Simulation summary

| Crystal | System | Method | Remark | Result |
|---|---|---|---|---|
| OCHCC(O)O on Ir(100) | - | RPBE//rev-vdW-DF2 | the same calculation in rev-vdW-DF2 missed its lab check | ΔE_form with H2O, CH4 and H2 gases as the energy reference 5.57 eV |
| interstitial oxygen near the interface between amorphous HfO2 and the underlying amorphous In2O3 | 5.0 Å from interface 2 inside amorphous In2O3, coordinated by 2 In + 1 O in the +2 charge state and by 3 In in the -2 state, Fermi level at the a-In2O3 valence-band maximum, isolated O2 molecule as reference | r²SCAN | one site in one model; the defect moves or rebonds away from this site; its depth differs with its charge; not checked against measurements | ΔEf, charge state +1 0.29 eV |
| a C vacancy near the interface of SiO2 on 4H-SiC(11-20) | 5.3 Å into the 4H-SiC from interface 1, at a site bonded to 4 Si, Fermi level at the VBM of 4H-SiC, against graphite | r²SCAN | one site in one model; not checked against measurements | ΔEf, charge state +2 2.36 eV; ΔEf, charge state +1 3.46 eV; ΔEf, charge state 0 4.77 eV; ΔEf, charge state -1 7.12 eV; ΔEf, charge state -2 9.54 eV |
| interstitial oxygen near the interface between amorphous HfO2 and the underlying amorphous Al2O3 | 0.9 Å into the amorphous HfO2 from interface 1, bonded to 1 Hf + 1 O at charge +2, bonded to 2 Al + 1 Hf at charge -2, Fermi level at the VBM of amorphous HfO2, against O2 molecules | r²SCAN | one site in one model; includes a wider rearrangement of the stack; not converged with the cell's size; not checked against measurements | ΔEf, charge state +1 0.05 eV; ΔEf, charge state 0 0.86 eV |